{"compound": "In2O3 in the amorphous state", "system": "O atom (bonded to 4 In at 2.08 to 2.25 Å), defect-free quenched configuration #4", "method": "HSE06 on r²SCAN geometries", "remark": "such values missed their lab check; a learned potential made the glass", "quadrupole coupling C_Q of ¹⁷O [MHz]": -2.42}
{"compound": "α-Hf", "system": "r2SCAN lattice parameters and atomic positions", "method": "HSE06 + Boltzmann transport with a constant mean free path", "remark": "not checked against measurements", "transverse orbital magnetoresistance Δρ/ρ (averaged over three axes, with field times mean free path at 100 T nm) [%]": 0.28, "transverse orbital magnetoresistance Δρ/ρ (averaged over three axes, with field times mean free path at 1000 T nm) [%]": 18, "longitudinal orbital magnetoresistance Δρ/ρ (averaged over three axes, with field times mean free path at 100 T nm) [%]": 0.047, "longitudinal orbital magnetoresistance Δρ/ρ (averaged over three axes, with field times mean free path at 1000 T nm) [%]": 1.1}
{"compound": "α-cristobalite SiO2 (101) with silanol number αOH = 4.9 nm⁻² (single silanols)", "system": "C atom (in C4H8O; bonded to H, O and C, and to O of the surface) of reacted butanal (turned into C4H9O2 (with OH from the slab, on Si)), adsorbed at an areal density of 0.61/nm²", "method": "r²SCAN+rVV10", "remark": "other products may be lower", "bond length C-H [Å]": 1.10, "bond length C-O [Å]": 1.42, "bond length C-C [Å]": 1.51, "bond length C-O (to the surface) [Å]": 1.41, "height above the adsorbate-free surface's top heavy atom [Å]": 0.9}
{"compound": "gaseous NiCl2(OH2)⁺", "system": "doublet, cation of: aquadichloronickel", "method": "ωB97X-D3(BJ)", "shortest Ni-Cl distance (center to ligand) [Å]": 2.124, "longest Ni-Cl distance (center to ligand) [Å]": 2.174, "Ni-O distance [Å]": 1.946, "Cl-Ni-Cl angle [degrees]": 75, "smallest Cl-Ni-O angle [degrees]": 112, "largest Cl-Ni-O angle [degrees]": 141}
{"compound": "CsCu4S3", "space_group": "P4/mmm", "system": "r2SCAN lattice parameters and atomic positions", "method": "PBEsol + Boltzmann transport with a constant mean free path", "remark": "the same calculation in r2SCAN missed its lab check; so anisotropic that a polycrystal's value can lie far from the mean", "apparent carrier density from the size of the mean Hall coefficient at 295 K [×10²² cm⁻³]": 0.978, "Hall mobility at 295 K per nm of mean free path [cm²/(V s)]": 2.13}
{"compound": "adsorbate-free Ru (0001) facet", "system": "Ti atom (bonded to 4 Cl, and to Ru of the surface) of intact adsorbed TiCl4, adsorbed at an areal density of 0.99/nm²", "method": "PBEsol ΔSCF on r²SCAN+rVV10 geometries", "remark": "its lab check passed, but had no case like this; its calibration, in a metal, may not carry over; less sure for a transition metal in a compound", "core-level Ti 2p3/2 binding energy (from the Fermi level, calibrated to one measured line) [eV]": 454.51}
{"compound": "the gas-phase dissociation Co(NO) → Co + NO", "method": "r²SCAN-D4//ωB97X-D3(BJ)", "remark": "not checked against measurements; the double hybrid and the other functionals disagree; a ground state's spin is unsure; lacks the spin-orbit correction", "bond dissociation energy at 0 K [eV]": 1.80}
{"compound": "α-Al2O3", "space_group": "R-3c", "system": "Ga(Al), net magnetization 1 μB (q = +1), 0 μB (q = 0)", "method": "HSE06 + one-dimensional multiphonon theory", "remark": "from an extrapolated curve; such values missed their lab check badly, and real capture can be far faster", "direct multiphonon capture cross-section at 300 K (hole capture at charge 0) [cm²]": 5.7e-18, "direct multiphonon capture cross-section at 150 K (hole capture at charge 0) [cm²]": 6.2e-19, "direct multiphonon capture cross-section at 450 K (hole capture at charge 0) [cm²]": 2.7e-17, "direct multiphonon capture coefficient at 300 K (hole capture at charge 0) [cm³/s]": 4.5e-11, "activation energy of the capture cross-section near 300 K (hole capture at charge 0) [eV]": 0.10}
{"compound": "HN(CH3)2_ads → N(CH3)2_ads + H_ads on silicon-terminated Mo3Si(110)", "method": "RPBE//rev-vdW-DF2", "remark": "not checked against measurements", "reaction energy (each species adsorbed separately) [eV]": 0.42}
{"compound": "(10-10) surface of fluorinated wurtzite-type ZnO, 11.9 F atoms/nm²", "system": "ligand transfer F* + Al(C2H5)3 → C2H5* + AlF(C2H5)2, which hands C2H5 to a top Zn atom (originally bonded to 4 F and 1 O), periodic surface cell, 1.34 nm² in area", "method": "r²SCAN+rVV10", "remark": "this method missed its lab check on barriers; a higher saddle may lie on the way; a lower path may exist; the surface is metastable, as it has a lower form", "transition-state energy (relative to the separated reactants) [eV]": -1.28}
{"compound": "non-crystalline In-Zn oxide of metal composition In:Zn = 1:1", "system": "Zn atom (neighbours O at 1.89, 1.97, 2.07 and 2.10 Å; H at 1.76 Å; nearest metal In at 3.00 Å; 1.76 Å from the defect) at interstitial H (charge 0; as H on metal; nearest metals Zn at 1.8 Å, Zn at 1.8 Å, In at 2.9 Å, In at 3.0 Å and Zn at 3.2 Å)", "method": "LAK on r²SCAN geometries", "remark": "a learned potential made the glass; the structure isn't a minimum in HSE06; the isotropic part lacks core polarization; this form is never the stable one in HSE06", "isotropic ⁶⁷Zn hyperfine coupling [MHz]": -29.3, "principal ⁶⁷Zn hyperfine value (smallest in size) [MHz]": -8.7, "principal ⁶⁷Zn hyperfine value (middle in size) [MHz]": -38.0, "principal ⁶⁷Zn hyperfine value (largest in size) [MHz]": -41.3}
{"compound": "gas-phase ion-pair formation e⁻ + SiMe3(NHSiMe3) → SiMe3⁺ + NHSiMe3⁻ + e⁻", "method": "ωB97M-V//ωB97X-D3(BJ)", "remark": "not checked against measurements", "thermochemical threshold energy at 0 K [eV]": 9.29}
{"compound": "Hf0.5Zr0.5O2:Be (Pca2₁, 3.12% cation-site substitution, 1.56% of O sites vacant for charge balance)", "system": "stress-free, single Zr16Hf15BeO63 special quasirandom structure, collective polarization reversal through the nonpolar tetragonal intermediate", "method": "PBEsol", "remark": "not checked against measurements", "switching barrier [meV per formula unit]": 38.6, "energy of the reversed state relative to the start, with the dopants left in place [meV per formula unit]": 15.9, "spontaneous polarization (half the charge switched along c) [μC/cm²]": 47.6}
{"compound": "C", "space_group": "Fd-3m", "system": "interstitial H, charge -1, no free-carrier scattering, 1e20 defects/cm³", "method": "PBEsol (partly with r²SCAN force constants) + T-matrix and Boltzmann transport", "remark": "the same calculation in r2SCAN missed its lab check on dopants that give free carriers; from a small supercell, whose images affect the defect strongly", "lattice thermal conductivity at 300 K (with only the defect's force-constant change, as if it had no mass) [W/(m K)]": 1100}
{"compound": "BBB_ads → B2_ads + B_ads step on the Ru/Si-terminated surface of CsCl-type RuSi(110)", "method": "r²SCAN+rVV10//rev-vdW-DF2", "remark": "not checked against measurements; the surface itself rearranges", "reaction energy (each species adsorbed separately) [eV]": 0.39}
{"compound": "HfSi", "space_group": "Pnma", "system": "(010) face, axes: 6.9 × 3.8 × 5.2 Å", "method": "rev-vdW-DF2", "remark": "not checked against measurements", "work function [eV]": 3.9}